First-principles data

At the transition-state theory with Eckart tunneling on PW6B95-D3(BJ)//ωB97X-D3(BJ) level, the gas-phase oxidative addition Rh(hfac)(CO)2 + HI → RhH(hfac)I(CO)2 (hfac: hexafluoroacetylacetonate) (remark: the same calculation in ωB97M-V missed its lab check on rates; may be far slower at low pressure) shows a log10 of the high-pressure-limit rate constant (cm³ molecule⁻¹ s⁻¹) at 100 °C of -20.0, a log10 of the high-pressure-limit rate constant (cm³ molecule⁻¹ s⁻¹) at 200 °C of -18.7, a log10 of the high-pressure-limit rate constant (cm³ molecule⁻¹ s⁻¹) at 300 °C of -17.9 and a log10 of the high-pressure-limit rate constant (cm³ molecule⁻¹ s⁻¹) at 400 °C of -17.2.

According to transition-state theory with Eckart tunneling on PBE0-D3(BJ)//ωB97X-D3(BJ), the homogeneous gas-phase protolytic reaction between RhCl(CO)2 and CH3CH2OH producing Rh(CH3CH2O)(CO)2 and HCl (remark: the same calculation in ωB97M-V missed its lab check on rates) has a log10 of the high-pressure-limit rate constant (cm³ molecule⁻¹ s⁻¹) at 100 °C of -19.7, a log10 of the high-pressure-limit rate constant (cm³ molecule⁻¹ s⁻¹) at 200 °C of -18.7, a log10 of the high-pressure-limit rate constant (cm³ molecule⁻¹ s⁻¹) at 300 °C of -18.1 and a log10 of the high-pressure-limit rate constant (cm³ molecule⁻¹ s⁻¹) at 400 °C of -17.7.

At the transition-state theory with Eckart tunneling on r2SCAN-D4//ωB97X-D3(BJ) level, the gas-phase formation of AlH2(CH3) and Si(CH3)4 from AlH(CH3)2 and SiH(CH3)3 via ligand exchange (remark: not checked against measurements) shows a log10 of the high-pressure-limit rate constant (cm³ molecule⁻¹ s⁻¹) at 100 °C of -26.6, a log10 of the high-pressure-limit rate constant (cm³ molecule⁻¹ s⁻¹) at 200 °C of -24.2, a log10 of the high-pressure-limit rate constant (cm³ molecule⁻¹ s⁻¹) at 300 °C of -22.6 and a log10 of the high-pressure-limit rate constant (cm³ molecule⁻¹ s⁻¹) at 400 °C of -21.4.